formula  space group  case  theory  remark  result
LuScSi$_{2}$O$_{7}$  C2, no. 5  -  HSE  doubtful: it includes the strain energy of another functional's geometry  enthalpy of mixing ΔH$_{mix}$ from the C2/m end members Sc$_{2}$Si$_{2}$O$_{7}$ and Lu$_{2}$Si$_{2}$O$_{7}$ 1.179 meV per atom
InGa$_{3}$P$_{3}$As  R3m, no. 160  -0.5% biaxial strain in the (0001) plane  MS0  -  volume per atom 22.1 A^3/atom
Mg$_{5}$Se$_{2}$Te$_{3}$  I$\bar{4}$m2, no. 119  +1.6% uniaxial strain along [001], other dimensions held  r²SCAN  -  E(ε) − E(0) 1.218 meV per atom; uniaxial stress (+ tensile, − compressive) 0.794 GPa
V2O  P-3m1  -  r²SCAN  -  theoretical density 6.249 g cm⁻³; average nearest-neighbor distance ⟨d$_{NN}$⟩ 2.077 Å; lattice parameter a 2.678 Å; c lattice constant 5.043 Å; ⟨d$_{NN}$⟩ (V site, 3-fold coordination) 2.077 Å
Y$_{3}$GaSe$_{2}$  Immm, no. 71  +2% biaxial strain in the (001) plane, other dimensions held  HSE  -  calculated band-gap energy 0.00 eV
Hg5SSeTe3  R3m  -  GGA-PBEsol  -  calculated band-gap energy 0.00 eV
SrCaBi3  C2/c  -  BEEF-vdW  -  electronic DOS in a window of about ±0.4 eV centered on the Fermi energy 0.459 states/eV per atom; enthalpy of mixing ΔH$_{mix}$ from the Immm end members Ca$_{2}$Bi$_{3}$ and Sr$_{2}$Bi$_{3}$ 7.634 meV per atom
Sr$_{2}$HfS$_{4}$  Pbam, no. 55  -  r²SCAN  without LO-TO splitting  highest optical phonon frequency at Γ 337 cm^-1